First-principles data

| Formula | Space group | Functional | net magnetization [μ_B/atom] |
|---|---|---|---|
| KGdCo2O6 | P4/mmm | PBEsol | 1.11 |
| CoVCrC2 | Pnnm | PBE | 0.00 |